Computed values

At the optB88-vdW//r²SCAN+rVV10 level, the reaction HfCl4 → HfCl3* + Cl* at a full inhibitor layer of butanethiol (bound by BuSH → C4H9S* + ½ H2; 5.6 per nm²), less one molecule per cell, on clean Cu(110) (cell footprint 1.08 nm²) (remark: not checked against measurements; the inhibitors move aside, over an unknown barrier; the top may be a constrained point on the way into the layer) shows a transition-state energy relative to the separated reactants of 0.80 eV and a shift of the transition-state energy by the inhibitor, inhibited less uninhibited surface, each at its best site of 2.01 eV.
At the ωB97M-V//r²SCAN+rVV10 level, the reaction N-H* + Ru(EtCp)2 → N-Ru(EtCp)* + EtCpH (Ru(EtCp)2 = bis(ethylcyclopentadienyl)ruthenium) at a full inhibitor layer of pinacolborane (bound by HBpin + H* → BC6H12O2* + H2; 1.7 per nm²), less one molecule per cell, on amorphous Si3N4, surface groups: 4.3 NH2/nm² + 4.3 NH/nm² (cell footprint 1.16 nm²) (remark: not checked against measurements; its edge-sharing tetrahedra may be unusually reactive; one patch of a glass that a learned potential made; the slab has a lower form) shows a transition-state energy relative to the separated reactants of 1.61 eV, a transition-state energy relative to the adsorbed state of 2.91 eV, a shift of the transition-state energy by the inhibitor, inhibited less uninhibited surface, each at its best site of -0.38 eV, a ΔE, separated reactants → adsorbed products of 1.13 eV and an overall energy change of reaction from isolated reactants to isolated products of 2.08 eV.
At the r²SCAN+rVV10 level, the reaction [C6H6O3P]* + Ru(tmm)(CO)3 → [C6H6O3P]Ru(tmm)(CO)2* + CO (Ru(tmm)(CO)3 = tricarbonyl(trimethylenemethane)ruthenium) at a full inhibitor layer of phenylphosphonic acid (bound by PhPO3H2 → PC6H6O3* + ½ H2; 4.5 per nm²), less one molecule per cell, on bare TiN(100) (1.78 nm² cell) (remark: not checked against measurements; a higher saddle may lie on the way) shows a transition-state energy relative to the separated reactants of 2.33 eV and a transition-state energy relative to the adsorbed state of 2.93 eV.
At the rev-vdW-DF2//r²SCAN+rVV10 level, the reaction MoOF4 → MoF4* + O* at a full inhibitor layer of butanethiol (bound by BuSH → C4H9S* + ½ H2; 6.1 per nm²), less one molecule per cell, on clean W(110) (cell footprint 1.48 nm²) (remark: not checked against measurements; the reference layer relaxed to a lower form; the top may be a constrained point on the way into the layer) shows a transition-state energy relative to the separated reactants of -1.17 eV and a shift of the transition-state energy by the inhibitor, inhibited less uninhibited surface, each at its best site of 2.42 eV.
At the rev-vdW-DF2//r²SCAN+rVV10 level, the reaction [C4H12NSi]* + Mo(MeCp)(CO)2(NO) → [C4H12NSi]Mo(MeCp)(CO)(NO)* + CO (Mo(MeCp)(CO)2(NO) = dicarbonyl(methylcyclopentadienyl)(nitrosyl)molybdenum) at a full inhibitor layer of bis(dimethylamino)dimethylsilane (bound by SiMe2(NMe2)2 + H* → SiC4H12N* + C2H7N; 2.1 per nm²), less one molecule per cell, on OH-terminated amorphous SiO2 (4.1 OH nm⁻²) (cell footprint 1.45 nm²) (remark: not checked against measurements; an unconfirmed saddle; one patch of a glass that a learned potential made; the reference layer relaxed to a lower form; the slab has a lower form) shows a transition-state energy relative to the separated reactants of 1.55 eV and a transition-state energy relative to the adsorbed state of 2.21 eV.
At the rev-vdW-DF2//r²SCAN+rVV10 level, the reaction RuO4 → RuO3* + O* at a full inhibitor layer of 1-hexyne (bound by BuCCH → C6H9* + ½ H2; 6.3 per nm²), less one molecule per cell, on bare Ru(0001) (1.57 nm² cell) (remark: not checked against measurements; a structure isn't fully relaxed; from a constrained structure, not a true saddle; the inhibitors move aside, over an unknown barrier; the top may be a constrained point on the way into the layer) shows a transition-state energy relative to the separated reactants of -0.26 eV and a shift of the transition-state energy by the inhibitor, inhibited less uninhibited surface, each at its best site of 4.27 eV.
According to HSE06-D3(BJ)//r²SCAN+rVV10, the reaction O-H* + Ru(EtCp)2 → O-Ru(EtCp)* + EtCpH (Ru(EtCp)2 = bis(ethylcyclopentadienyl)ruthenium) at a full inhibitor layer of (dimethylamino)trimethylsilane (bound by SiMe3(NMe2) + H* → SiC3H9* + C2H7N; 3.1 per nm²) on monoclinic HfO2(-111) hydroxylated to 2.3 OH/nm² at terminal sites and 2.3 OH/nm² at bridging sites (cell footprint 1.31 nm²) (remark: not checked against measurements; from a constrained structure, not a true saddle) has a transition-state energy relative to the separated reactants of 5.78 eV and a shift of the transition-state energy by the inhibitor, inhibited less uninhibited surface, each at its best site of 4.81 eV.
According to rev-vdW-DF2//r²SCAN+rVV10, the reaction Ru(tmm)(CO)3 → Ru(tmm)(CO)2* + CO (Ru(tmm)(CO)3 = tricarbonyl(trimethylenemethane)ruthenium) at a full inhibitor layer of butylphosphonic acid (bound by BuPO3H2 → PC4H10O3* + H*; 2.8 per nm²) on wurtzite CoO(0001) with 5.7 bridging OH per nm² (a model of cobalt's native oxide) (1.40 nm² cell) (remark: not checked against measurements; this method nearly closes the oxide's gap) has a transition-state energy relative to the separated reactants of 1.84 eV, a transition-state energy relative to the adsorbed state of 2.36 eV and a shift of the transition-state energy by the inhibitor, inhibited less uninhibited surface, each at its best site of 0.93 eV.
According to optB88-vdW//r²SCAN+rVV10, the reaction O-H* + Hf(NMe2)4 → O-Hf(NMe2)3* + HNMe2 (Hf(NMe2)4 = tetrakis(dimethylamido)hafnium) at a full inhibitor layer of bis(dimethylamino)dimethylsilane (bound by SiMe2(NMe2)2 + H* → SiC4H12N* + C2H7N; 2.0 per nm²), less one molecule per cell, on amorphous MoO3 with 4.1 OH/nm² (model of the native oxide on Mo) (cell footprint 1.46 nm²) (remark: not checked against measurements; from a constrained structure, not a true saddle; its electronic state is in doubt; one patch of a glass that a learned potential made) has a transition-state energy relative to the separated reactants of -1.85 eV and a transition-state energy relative to the adsorbed state of 0.28 eV.
At the r²SCAN+rVV10 level, the reaction Ru(EtCp)2 → Ru(EtCp)* + EtCp* (Ru(EtCp)2 = bis(ethylcyclopentadienyl)ruthenium) at a full inhibitor layer of butanethiol (bound by BuSH → C4H9S* + H*; 4.4 per nm²), less one molecule per cell, on bare NiSi(010) slab cut from the Pnma cell with b as its shortest edge (cell footprint 1.13 nm²) (remark: not checked against measurements; from a constrained structure, not a true saddle; the reference layer relaxed to a lower form; the slab has a lower form) shows a transition-state energy relative to the separated reactants of 3.62 eV, a transition-state energy relative to the adsorbed state of 4.26 eV and a shift of the transition-state energy by the inhibitor, inhibited less uninhibited surface, each at its best site of 5.51 eV.
According to r²SCAN+rVV10, the reaction HfCl4 → HfCl3* + Cl* at a full inhibitor layer of aniline (bound by aniline → C6H6N* + H*; 3.6 per nm²), less one molecule per cell, on bare CoSi2(111), ending in a Si-Co-Si trilayer (1.10 nm² cell) (remark: not checked against measurements; an unconfirmed saddle) has a transition-state energy relative to the separated reactants of -1.07 eV, a transition-state energy relative to the adsorbed state of 0.24 eV and a shift of the transition-state energy by the inhibitor, inhibited less uninhibited surface, each at its best site of 0.02 eV.
According to rev-vdW-DF2//r²SCAN+rVV10, the reaction MoF6 → MoF4* + F* + F* at a full inhibitor layer of butylphosphonic acid (bound by BuPO3H2 → PC4H10O3* + ½ H2; 5.9 per nm²) on clean Mo(110) (cell footprint 1.54 nm²) (remark: not checked against measurements; a higher saddle may lie on the way; an inhibitor lifts off the surface, over an unknown barrier; from a constrained structure, not a true saddle; includes a rearrangement of the surface; the inhibitors move aside, over an unknown barrier; the top may be a constrained point on the way into the layer) has a transition-state energy relative to the separated reactants of 2.15 eV.
At the r²SCAN+rVV10 level, the reaction Mo(PhEt)(PhEt·H)* + H2 → MoH(PhEt)* + PhEt·H2 on amorphous Ta2O5 (4.7 OH per nm²) after chemisorption of Mo(PhEt)2 as O-Mo(PhEt)(PhEt·H)* at O-H* sites, with no ligand released (cell footprint 1.27 nm²) (remark: not checked against measurements; a lower path may exist; a structure isn't fully relaxed; one patch of a glass that a learned potential made; the precursor's own reaction is doubtful; the reference surface isn't in its lowest form; the saddle may be that of another motion; the slab has a lower form; the surface rearranged as it relaxed) shows a transition-state energy relative to the separated reactants of 0.85 eV.
At the r²SCAN+rVV10 level, the reaction O-H* + Hf(OtBu)4 → O-Hf(OtBu)3* + tBuOH (Hf(OtBu)4 = tetrakis(tert-butoxo)hafnium) on amorphous Si2N2O functionalized with NH2 at 1.7/nm², OH at 3.4/nm² and NH at 3.4/nm² (cell footprint 1.18 nm²) (remark: this method missed its lab check on barriers; crowded by its periodic images; its edge-sharing tetrahedra may be unusually reactive; one patch of a glass that a learned potential made; the slab has a lower form) shows a transition-state energy relative to the separated reactants of -0.99 eV.
At the r²SCAN+rVV10 level, the reaction Ru(tmm)(CO)3 → Ru(tmm)(CO)2* + CO (Ru(tmm)(CO)3 = tricarbonyl(trimethylenemethane)ruthenium) at a full inhibitor layer of (dimethylamino)trimethylsilane (bound by SiMe3(NMe2) → SiMe3(NMe2)*; 0.9 per nm²) on Al2O3 (amorphous, 7.2 surface F per nm²) (cell footprint 1.11 nm²) (remark: not checked against measurements; one patch of a glass that a learned potential made; the slab has a lower form) shows a transition-state energy relative to the separated reactants of 0.94 eV, a transition-state energy relative to the adsorbed state of 1.84 eV, a shift of the transition-state energy by the inhibitor, inhibited less uninhibited surface, each at its best site of 0.45 eV, a ΔE, separated reactants → adsorbed products of 0.84 eV and an overall energy change of reaction from isolated reactants to isolated products of 1.05 eV.
At the RPBE//r²SCAN+rVV10 level, the reaction Hf(MeCp)2Me2 → C14H19Hf* + H* (by C-H scission; Hf(MeCp)2Me2 = dimethylbis(methylcyclopentadienyl)hafnium) on pristine C54-TiSi2(001) (cell footprint 1.57 nm²) (remark: r2SCAN+rVV10 missed its lab check on barriers; the slab has a lower form) shows a transition-state energy relative to the separated reactants of 1.12 eV.